Ag2ZnSnS2Te2 (space group Fmm2), neutral S vacancy, 32-atom cell
functional: r2SCAN meta-GGA
calculated gap between filled and empty levels: 0.000 eV

Sc₂Ru₃In (space group Cmmm), (100) surface plane, 6.6 Å film
functional: MS-B86bl
remark: doubtful: it includes the strain energy of another functional's geometry
surface energy: 1.97 J/m2

CaZnGe₂N₄ (space group I-4)
functional: DFT (PBEsol)
mean electronic relative permittivity: 6.119
long-wavelength refractive index (mean over directions): 2.474

GaAl₂P₃ (space group C222₁), (110) surface plane, 5.2 Å film
functional: DFT (PBEsol)
surface energy: 1.07 J/m2

Zr₃PtCu₂Al₃ (space group P-62m), (10-10) surface plane, 17.0 Å film
functional: DFT (PBEsol)
density of states within about 0.2 eV of the Fermi level: 0.709 states/eV per atom

TlCO₂H (space group Pnna), (001) surface plane, 5.8 Å film
functional: GAM
electron affinity: 3.47 eV

HfCo4Ge6 (space group I-42m), (001) surface, 8.5 Å film
functional: DFT (PBEsol)
surface energy: 1.47 J/m2

CrRu₂ (space group Pnma), (100) surface plane, 10.3 Å film
functional: DFT (PBEsol)
surface energy: 3.30 J/m2

Ba₂Pt₃Cu (space group R-3m)
functional: r2SCAN meta-GGA
lattice constant a: 5.722 Å
lattice constant c: 13.29 Å
density: 12.21 g/cm³
mean distance to the nearest neighbour: 2.914 Å
mean distance from Ba to its 16 nearest neighbours: 3.334 Å

MgCdSeTe (space group Cc), neutral vacant selenium site, 32-atom cell, from the pure elements
functional: MS-B86bl
remark: doubtful: it includes the strain energy of another functional's geometry
defect formation energy: 3.15 eV

InGa3AsSb3 (space group R3m), neutral In-on-Sb antisite (next to 3 Ga and 1 In), 32-atom cell
functional: HSE06 hybrid DFT
density of states within about 0.4 eV of the Fermi level: 0.146 states/eV per atom

ordered HfAs₀.₅P₀.₅ (space group P6₃/mmc), (11-20) surface plane, 9.2 Å film
functional: SCAN+rVV10
remark: doubtful: it includes the strain energy of another functional's geometry
surface energy: 2.01 J/m2

ZnIn₂GeN₄ (space group I-42m)
functional: HSE06 hybrid DFT
calculated widest gap near the Fermi level: 1.578 eV
calculated gap between filled and empty levels: 1.578 eV

Mg2ZnWO6 (space group R3), Au substituting for Mg (site 2 of 2), 1 in 8
functional: r2SCAN meta-GGA
calculated widest gap near the Fermi level: 1.508 eV
calculated gap between filled and empty levels: 0.000 eV

CaFeTeO₆ (space group P312), neutral oxygen self-interstitial, 27-atom cell
functional: r2SCAN meta-GGA
largest shift of a host atom: 0.230 Å

Ag₈In₃ (space group C2/m), (110) surface plane, 3.7 Å film
functional: HSE06 hybrid DFT
density of states within about 0.2 eV of the Fermi level: 0.363 states/eV per atom